Simulation summary

- Ge dangling bond with three Ge back-bonds in the near-interface region of Ge(001) covered by HfO2, 0.4 Å deep in Ge, interface 1, top HfO2/Ge(001) interface: TASK (remark: one site in one model; a nearby site is lower; a lower state of another sort isn't counted; the same calculation in HSE06 failed its lab check on Si and SiC) U_eff (q = 0) 0.42 eV
- indium zinc oxide (amorphous, 1 In per 3 Zn), O atom (neighbours Zn at 1.89 Å (which has 4 O), Zn at 1.98 Å (5 O), In at 2.13 Å (6 O), In at 2.22 Å (4 O); 3.19 Å from the defect) at an O vacancy (charge 0; the missing O was bonded to 2 In and 2 Zn; nearest metals Zn at 1.5 Å, In at 1.9 Å, In at 2.4 Å, Zn at 2.6 Å and Zn at 3.0 Å), broadening of 1 eV, energy axis shifted so the ZnO peak matches experiment: r2SCAN with half a core hole (remark: such values missed their lab check; a learned potential made the glass; it may ionize in a larger cell; includes a lasting rearrangement of the glass) oxygen K-edge XAS onset (0.25 Mb cross-section threshold) 531.26 eV, O K-edge XAS intensity-weighted average energy (IWAE, 528–548 eV) 538.77 eV, O K-edge XAS peak position (1st of 2 peaks) 538.4 eV, O K-edge absorption peak energy (2nd of 2 peaks) 545.2 eV
- oxygen vacancy (V_O) close to the interface between amorphous SiO2 and amorphous InGaZnO4 (model 2), 0.5 Å into the amorphous SiO2 from interface 2, total charge +1, reaction: H in the O vacancy → the vacancy + H on a nearby anion: r2SCAN + harmonic transition-state theory (remark: one path at one site in one model; the products have a lower arrangement; the end differs between HSE06 and r2SCAN; only H's modes are counted, with one too many at the saddle; no tunnelling; not checked against measurements) factor by which the reverse reaction is faster with hydrogen than with deuterium at 125 °C 2.3, factor by which the reverse reaction is faster with hydrogen than with deuterium at 400 °C 1.6
- clean ruthenium (0001) surface, reaction [C2H3O2]* + HfCpCl3 → Cl* + [C2H3O2]Hf(C5H5)Cl2* (HfCpCl3 = trichloro(cyclopentadienyl)hafnium) at a full inhibitor layer of acetic acid (bound by AcOH → C2H3O2* + ½ H2; 7.6 per nm²), supercell area 1.57 nm², p_gas = 10 Pa: transition-state theory on rev-vdW-DF2//r2SCAN+rVV10 (remark: not checked against measurements; a higher saddle may lie on the way; a product has no bond to the surface, and might desorb; with estimated vibrations) lg(k_rev/s⁻¹), T = 250 °C -16.5
- gaseous InCl2(OH)⁺, doublet, cation of: dichloro(hydroxo)indium: ωB97X-D3(BJ) centre-to-ligand In–Cl distance 2.216 Å, indium–oxygen distance 2.327 Å, Cl–In–Cl angle 164 °, Cl–In–O interatomic angle 98 °
- (110) surface of silicon with every outermost atom terminated by a single hydrogen atom, etch step (*Si)(*SiH)SiF2 + HF(g) → (*Si)SiF3 + *SiH2 (HF breaking the Si-Si chain bond; once the site has reacted with 1 HF), lateral cell size: 1.25 nm²: r2SCAN+rVV10 ZPE correction to E_a (adsorbed state → TS) -0.11 eV, change in zero-point energy from the separated reactants to the transition state -0.05 eV, zero-point energy correction to the adsorption energy prior to reaction 0.06 eV, zero-point vibrational energy (ZPVE) contribution to the reaction energy from isolated reactants to product 0.06 eV
- seventh transition state in the aqueous cleavage of the Si-N bond of Si(NH2)2F-NHSiH3 (a cluster model of silicon nitride) by NH2OH (by its O), 3 further explicit waters, etchant at 1 mol/L, associative path; at this point: H transfer: B3LYP-D4/C-PCM r(Si–N_leaving) 2.019 Å, magnitude of the imaginary frequency ν‡ 1002 cm^-1
- TaSi2 in P6222, interstitial Mo: optB86b-vdW on r2SCAN geometries (remark: not checked against measurements) E_sol(Mo) vs. bulk Mo 4.80 eV
- Ti-substituted Pca2₁ ZrO2, 6.25% of cation sites, 0% biaxial strain relative to the polar phase's (001) plane, lowest-energy orientation for this phase, one Zr30Ti2O64 SQS cell: DFT-PBEsol (remark: not checked against measurements) minimum pseudocubic lattice parameter 5.030 Å, intermediate edge length of the pseudocubic cell 5.056 Å, longest edge of the pseudocubic cell 5.249 Å
- Sc,F-codoped t-HfO2 (P42/nmc) with 6.25% Sc on the cation sublattice and 3.12% F on the anion sublattice, zero pressure, one Hf30Sc2O62F2 SQS: DFT-r2SCAN (remark: not checked against measurements) theoretical VBM–CBM gap (counting any defect levels) 5.2 eV
- tungsten interstitial in amorphous Ti42C17N41, relaxed from the largest voids, site-averaged: DFT-r2SCAN (remark: not checked against measurements; a learned potential made the glass; the glass settled further at some sites) insertion energy relative to bulk W 1.05 eV
- electron-induced heterolysis IrO(OH)2 → IrO(OH)⁺ + OH⁻ in the gas phase: ωB97M-V//ωB97X-D3(BJ) (remark: not checked against measurements) thermochemical threshold at 0 K 10.91 eV
- amorphous In-Ga-Zn oxide (In:Ga:Zn = 10:1:1), O atom (bonded to 2 In and 2 Zn at 2.02 to 2.20 Å), defect-free, quenched sample 3: LAK on r2SCAN geometries (remark: such values missed their lab check; a learned potential made the glass; the sign means little, as η is near 1) ¹⁷O C_Q 2.30 MHz
- an adlayer of dmbd on Al-terminated RuAl(100), 1.61 nm² cell, dmbd: 2,3-dimethylbutadiene: rev-vdW-DF2 (remark: not checked against measurements; a forced packing, past saturation) mean adsorption energy (per adsorbate, negative for favorable adsorption) at a surface density of 3.7 nm⁻² -0.89 eV, mean adsorption energy (per adsorbate, negative for favorable adsorption) at a surface density of 4.3 nm⁻² -0.49 eV
- gas-phase reaction NH2Br → NHBr + H: a collision-limit estimate on PBE0-D3(BJ) (remark: not checked against measurements) log10 of the upper limit to the high-pressure-limit rate constant (s⁻¹) at 200 °C -24.8, log10 of the upper limit to the high-pressure-limit rate constant (s⁻¹) at 300 °C -17.5, log10 of the upper limit to the high-pressure-limit rate constant (s⁻¹) at 400 °C -12.4
- amorphous indium gallium zinc oxide with an atomic ratio of In:Ga:Zn = 2:1:3, O atom (bonded to 2 Ga and 2 Zn; to 1 Ga and 2 Zn without the defect; 3.84 Å from the defect) at interstitial H (charge +1; as a hydroxyl; nearest metals Zn at 2.3 Å, Zn at 2.4 Å, Ga at 2.5 Å, In at 2.9 Å and In at 2.9 Å): LAK on r2SCAN geometries (remark: such values missed their lab check; a learned potential made the glass) ¹⁷O C_Q 3.26 MHz